Simulation summary

1. the gas-phase ligand exchange RhH2F4 + AlH3 → RhH3F3 + AlH2F: PBE0-D3(BJ)//ωB97X-D3(BJ) (remark: not checked against measurements; a species has a lower, rearranged form; a species is a high-lying quartet, not what would really form) enthalpy change from reactants to products at 298 K -313.8 kJ mol⁻¹
2. gas-phase ligand-exchange reaction GaH2(C2H5) + AlH3 → GaH3 + AlH2(C2H5): PBE0-D3(BJ)//ωB97X-D3(BJ) (remark: not checked against measurements) enthalpy change from reactants to products at 298 K -8.4 kJ mol⁻¹
3. unsupported 6-cation-layer (111) slab cleaved from ferroelectric o-ZrO2 (Pca21), c-axis polarization, 1×2 cell (92 Å²) containing 1 O vacancy and 2 La in place of Zr, the dopants in the outermost cation plane on the P+ side, with 2 OH⁻ adsorbed on P+ and 2 H⁺ on P−: r2SCAN+rVV10 (remark: not checked against measurements) mean doping-induced bond-vector change in cation layer 1 from the positive polar face 0.40 Å, mean doping-induced bond-vector change in cation layer 2 from the positive polar face 0.08 Å, mean doping-induced bond-vector change in cation layer 3 from the positive polar face 0.02 Å, mean doping-induced bond-vector change in cation layer 4 from the positive polar face 0.01 Å, mean doping-induced bond-vector change in cation layer 5 from the positive polar face 0.00 Å, mean doping-induced bond-vector change in cation layer 6 from the positive polar face 0.00 Å
4. amorphous In-Zn oxide (In:Zn = 1:2), O atom (bonded to 3 In and 1 Zn; 3.44 Å from the defect) at interstitial H (charge -1; as H on metal; nearest metals Zn at 1.6 Å, Zn at 1.8 Å, Zn at 2.5 Å, In at 2.9 Å and Zn at 3.3 Å): HSE06 on r2SCAN geometries (remark: such values missed their lab check; a learned potential made the glass; usually not the lowest form at this charge) ¹⁷O QCC (C_Q) 1.66 MHz
5. lone Si atom on free-standing monolayer h-BN with one B vacancy whose 3 bordering atoms are exchanged for O: r2SCAN+rVV10 (remark: bonds of the sheet break open; the atom probably desorbs more easily than it passes) zero-point vibrational correction to the crossing barrier from the adsorbed minimum 0.00 eV
6. substitutionally Hf-doped MgZnO2 (Pmc21, 6.25% of Mg sites, 1.3×10²¹ cm⁻³), ordered alloy, neutral dopants in a periodic supercell, undoped r2SCAN lattice parameters, without SOC: HSE06 on r2SCAN geometries (remark: this method missed its lab check) conductivity effective mass along a for the undoped host with rigid bands filled to the same electron concentration 0.567 m_0, Drude optical mass parallel to b for the undoped host bands rigidly filled with the same number of conduction electrons 0.584 m_0, optical effective mass along the c axis (undoped host, rigid bands, same electron concentration) 0.574 m_0
7. Mo3Al (No. 223), vacancy-mediated Pd diffusion, at a Mo lattice site with a paired Mo vacancy, rich limits bounded by the pure elements or by spontaneously forming vacancies, no competing compounds included: RPBE on r2SCAN geometries (remark: the same calculation in r2SCAN missed its lab check; an upper bound; diffusion in real samples may be far faster) Mo-rich activation energy for diffusion via equilibrium vacancies 5.30 eV, Al-rich activation energy for diffusion via equilibrium vacancies 5.00 eV
8. aqueous half-reaction [TiO2Cl(OH)]²⁻ + 2 H2O + H⁺ + e⁻ ⇌ [TiCl(OH)4(H2O)]²⁻: ωB97M-V/SMD//B3LYP-D4 with 12 explicit outer waters (remark: the method's mean absolute error on like measurements is 0.19 V) standard reduction potential vs. SHE 0.02 V
9. second transition state in the aqueous oxidation of the Si-Si bond of SiF3-Si(SiH3)(GeH3)2 (a cluster model of SiGe) by H2O2, 3 further explicit waters, etchant at 1 mol/L, multistep oxidation; at this point: 2 Si-O bonds form, Si-Si breaks, O-O breaks and H transfer: B3LYP-D4/C-PCM length of the Si–Si bond to the leaving group 2.453 Å, imaginary frequency magnitude 479 cm-1, r(Si–O, forming) 2.872 Å, entering group–reaction centre–leaving group angle 101 degrees
10. ordered In0.125Al0.875N (No. 8), vanadium replacing Al, chemically ordered alloy, 4b site, 4 N neighbors, mean bond length 1.90 Å: r2SCAN with HSE06 band edges (remark: this method missed its lab check on levels) ZPL for capture of a valence-band hole (initial charge state 0) 2.48 eV, lattice relaxation energy for hole capture by the 0 charge state 0.71 eV, mean phonon energy of the q → q + 1 hole-capture transition with q = 0 83 meV, Huang–Rhys factor (lower bound) for hole capture in the 0 charge state 8.6, classical activation energy for non-radiative capture of a hole by the defect with charge 0 1.12 eV, spectral width of the emission at T = 300 K (h⁺ capture, initial q = 0) 0.59 eV
11. amorphous In-Ga-Zn oxide (In:Ga:Zn = 1:2:1), In atom (bonded to 5 O; 3.24 Å from the defect) at an O vacancy (charge +2; the missing O was bonded to 1 In and 2 Ga; nearest metals Ga at 2.1 Å, Ga at 2.3 Å, In at 3.2 Å, In at 3.4 Å and Ga at 3.5 Å): r²SCAN (remark: such values missed their lab check, which had only other elements; a learned potential made the glass; the structure isn't a minimum in HSE06; includes a lasting rearrangement of the glass) indium-115 quadrupolar coupling C_Q 331 MHz, EFG asymmetry parameter η 0.69
12. Mo replacing Ni at a (101) twin boundary in NiSi (MnP-type), 1.98 solute atoms/nm²: r2SCAN + Landauer transport (remark: this method missed its lab check on pure metals' clean boundaries; a lower structure may exist; the solute changed the boundary's structure; what a magnetic solute adds depends strongly on the functional; the functionals differ on the solute's moment; may not be converged) additional specific resistance due to the solute 0.57 fΩ m², specific resistance 2.24 fΩ m², R̄ 58.4 %, ballistic Landauer conductance per unit area 0.2603 ×10¹⁵ S/m²
13. hydroxylated m-HfO2(-111) (2.3 terminal OH, 2.3 bridging OH and 2.3 H2O per nm²), reaction O-H* + AlMe3 → O-AlMe2* + CH4 (first ligand exchange), 1.31 nm² supercell: r2SCAN+rVV10 (remark: not checked against measurements; other bonds change too) adsorption energy prior to reaction, negative for binding -1.66 eV
14. AlN, nearest-neighbor V(Al)–Si(Al) pair, net magnetization 3 μB (q = +1), 2 μB (q = 0): DD-r2SCAN (remark: the spin is unsure; such values missed their lab check) vertical emission energy for radiative capture of an electron by the defect in charge state +1 4.06 eV, E_opt (vertical), electron photoionization to the conduction band from charge 0 5.49 eV, vertical emission energy for radiative capture of a hole by the defect in charge state 0 1.16 eV, vertical photoionisation energy for hole release from charge state +1 2.58 eV
15. cubic Y2O3 (No. 206), O(i), total magnetic moment 0 μB for q = 0 and 1 μB for q = -1, metastable configuration at q = 0: HSE06 (remark: a lower electronic state was found; one charge is never the lowest (negative U); from an extrapolated curve; such values missed their lab check) Franck–Condon shift dFC in charge state -1, from the geometry of charge state 0 4.56 eV
16. zircon-type HfSiO4, nearest-neighbor V(Hf)–F(O) pair, charge 0, spin 1/2, about C1 symmetry, nucleus: O with 1 Si at 1.61 Å and 2 Hf at 2.13 to 2.27 Å, 2.73 Å from the atom with the most spin: HSE06 (remark: this charge is never the stable one; the sign means little, as η is near 1) electric quadrupole interaction constant eQV_zz/h of O-17 -2.78 MHz, EFG asymmetry parameter η 0.94
17. single Co adatom on the Ta(110) surface whose outermost layer is one-quarter Pb: r2SCAN+rVV10 (remark: not checked against measurements; the adatom is metastable, as it's lower once it enters or rearranges the surface; functionals disagree on its spin; the added element's arrangement is assumed) lowest hopping diffusion barrier 1.095 eV
18. SiH2Cl2 adsorbed on bare Re(0001), coverage 0.95 per nm², intact: rev-vdW-DF2 (remark: the same calculation in r2SCAN+rVV10 missed its lab check; partly dissociated, with a bond stretched by over 18%; at best metastable, as a reacted form is lower in r2SCAN+rVV10) adsorption energy (negative if bound) -2.60 eV
19. the gas-phase abstraction Rh(EtCp)(CO)2 + OH → Rh(cyclo[C(CH2CH2)CHCHCHCH])(CO)2 + H2O: ωB97X-D3(BJ) ΔS‡(298 K, 1 bar) relative to separated reactants on the doublet surface -149.0 J/(mol K), zero-point energy of the doublet transition state relative to the separated reactants -5.4 kJ mol⁻¹
20. amorphous InGaZnO4 of low density (5.24 g/cm³), Ga atom (neighbours O at 1.84, 1.84 and 1.89 Å; nearest metal Zn at 2.83 Å; 1.85 Å from the defect) with the most spin in its sphere at an O vacancy holding one H (charge 0; as H on metal; the missing O was bonded to 2 In, 1 Ga and 1 Zn; nearest metals Zn at 1.7 Å, Ga at 1.9 Å, In at 2.3 Å, In at 2.6 Å and In at 3.9 Å): HSE06 on r2SCAN geometries (remark: not checked against measurements; a learned potential made the glass; this method's Ga and In couplings were 30 to 70% too small in two measured radicals; the isotropic part lacks core polarization; this form is never the stable one in HSE06) A_iso(⁶⁹Ga) 1651 MHz, gallium-69 principal hyperfine value of least magnitude 1588 MHz, intermediate-magnitude principal value of the ⁶⁹Ga hyperfine tensor 1589 MHz, ⁶⁹Ga hyperfine principal value (largest in magnitude) 1775 MHz
21. h-BN (P63/mmc), N on B's site next to O on N's site, at the measured lattice, charge 0, Cs symmetry, atom: the defect's O, with 2 B as neighbours: RPBE Einstein wavenumber ν̃_E in the stiffest direction with the remaining atoms held fixed 907 cm-1
22. F-decorated V_O near the interface between Al2O3 and GaN(0001), Ga-face (0001) GaN/a-Al2O3 interface 1, 2.7 Å into the Al2O3: r²SCAN (remark: one site in one model; includes a wider rearrangement of the stack; a lower structure may be missing; not checked against measurements) Eb (>0 bound) vs. interstitial F at 5.2 Å in a-Al2O3, EF = E_VBM(GaN) 0.24 eV, binding energy of F relative to an interstitial F 5.2 Å into the amorphous Al2O3, EF at the GaN midgap (positive = bound) 0.24 eV, F binding energy, EF at the bottom of the GaN conduction band, reference interstitial F 5.2 Å into amorphous Al2O3, positive when bound 0.24 eV
23. IrSi (No. 62), Cd(Si), chemical potentials bounded by the elemental phases or spontaneous vacancy formation, competing compounds not considered: RPBE on r2SCAN geometries (remark: not checked against measurements) Cd impurity formation energy in the Ir-rich limit, referenced to bulk Cd 1.46 eV, Cd impurity formation energy in the Si-rich limit, referenced to bulk Cd 2.79 eV
24. the gas-phase dissociative ionization e⁻ + NbF4(NHtBu) → NbF4 + NHtBu⁺ (rearranged) + 2 e⁻: B2GP-PLYP-D3(BJ)//ωB97X-D3(BJ) (remark: not checked against measurements) 0 K thermochemical threshold energy 8.39 eV